{"formula": "reaction of HF with Si(GeH₃)(OH)₂–GeH₃ (model compound for SiGe) that cleaves the Si–Ge linkage in aqueous solution", "case": "2 additional explicit H₂O, etchant at 1 mol L⁻¹, associative reaction path", "xc": "ωB97M-V/SMD//B3LYP-D4", "remark": "this method missed its lab check", "electronic energy of the reactant complex relative to the separated reactants [kJ/mol]": -35.6, "electronic energy of the first transition state relative to the separated reactants (Si-F forms and 2 H transfers) [kJ/mol]": -1.2, "electronic energy of the first intermediate relative to the separated reactants (adduct) [kJ/mol]": -10.8, "electronic energy of the second transition state relative to the separated reactants (Si-Ge breaks) [kJ/mol]": 3.6, "electronic energy of the second intermediate relative to the separated reactants (with the bond broken and a new group on the center) [kJ/mol]": -3.7, "electronic energy of the third transition state relative to the separated reactants (2 H transfers) [kJ/mol]": 5.4}